Al(CH₃)₃(ads) → Al(CH₃)₂(ads) + CH₃(ads) on the Al-terminated (110) surface of Al₃Ta at a CH₃O precoverage of 8.6 nm⁻² (periodic surface cell of 1.4 square nanometres) was studied in rev-vdW-DF2 (remark: this method missed its lab check on clean surfaces' barriers; the layer has a lower arrangement that the search missed; the saddle has no imaginary mode on a rigid slab; the surface itself rearranges; the layer rearranges into a higher form than its reference, and a lower one may exist; getting through the layer probably has a higher barrier), where its transition-state energy referenced to the vapour-phase reactant equals 1.60 eV.